Calculated properties

Crystal, Symmetry, Case, Theory, Remark, Result, experimental value
PtHfSe2Te2, -, "freestanding sheet, biaxial strain ε∥ = -1.5%", LDA, -, "energy relative to the unstrained cell 3.783 meV/atom; mean in-plane stress, positive in tension -0.943 N/m", -
Ge3Si5, "Amm2, no. 38", "(001) in-plane biaxial strain of +4.5%, no out-of-plane cell relaxation", CHGNet 0.3.0 (machine-learned potential), -, lowest optical phonon at the zone centre (negative if imaginary) 73.59 cm⁻¹, -
TiBiFe2O6 (titanium bismuth iron oxide), "R3, no. 146", -, r²SCAN, "doubtful: the average over energy may be far from the value at the Fermi level itself, and can even change the other way", density of states within about 0.2 eV of the Fermi level 0.699 states/eV per atom, -
MgZrBi2, R-3m, +0.5% uniaxial strain along [0001], r²SCAN, -, density of states within about 0.2 eV of the Fermi level 0.346 states/eV per atom; mean Fermi velocity 5.258 10⁵ m/s, -
HfTi2CN2, "C2/m, no. 12", -, PBEsol, -, density 8.450 g/cm³; mean distance to the nearest neighbour 2.133 Å; lattice constant a 5.321 Å; lattice constant b 9.227 Å; lattice constant c 5.332 Å; β of the conventional cell 109.3 °, -
Ti4PdPt3Sn4, P-43m, -, PBEsol, doubtful, static dielectric constant 26.0, -
half-Heusler PtTiGe, -, "(001) in-plane biaxial strain of +1.6%, no out-of-plane cell relaxation", WC, -, calculated smallest direct gap 1.716 eV, -
NiAs2 (nickel arsenide), "Fm-3m, no. 225", uniaxial strain ∥ [110]: +1%, MACE-MPA-0 (machine-learned potential), without LO-TO splitting, highest zone-center phonon frequency 138 cm-1, -
intermetallic In2Cu, "I4/mcm, no. 140", at 20 gigapascals, MACE-MPA-0 (machine-learned potential), -, volume 16.9 Å³/atom, -
ZrTaC2, P4/mmm, -, PBE, -, formation energy -0.83 eV/atom, -
Ga3P2N, "Cmc2_1, no. 36", -, HSE06@PBE, -, calculated smallest direct gap 2.651 eV, -
PbGe3Si2N8, "C2, no. 5", -, PET-MAD-S 1.6 (machine-learned potential), -, volume 11.5 Å³/atom, -
Zn3Al2S6 (zinc aluminum sulfide), "R3, no. 146", -, LAK, doubtful: it includes the strain energy of another functional's geometry, formation energy -1.19 eV/atom, -
VHf3N4 (vanadium hafnium nitride), "R-3m, no. 166", at 1.5 gigapascals, r²SCAN, -, lattice constant a 3.154 Å; lattice constant c 30.22 Å; density 12.29 g/cm³; mean distance to the nearest neighbour 2.203 Å; mean distance from the V site to its 6 nearest neighbours 2.159 Å, -
Bi, "C2/m, no. 12", -, PBE, -, lattice constant a 7.024 Å; lattice constant b 6.134 Å; lattice constant c 3.417 Å; density 10.20 g/cm³; mean distance to the nearest neighbour 3.172 Å; β of the conventional cell 112.4 °, Bi (R-3m): density 9.78 g/cm³ (printed as specific gravity)
hcp Sc, P63/mmc, at 1.5 GPa, PBE, -, change in volume -2.612 %, -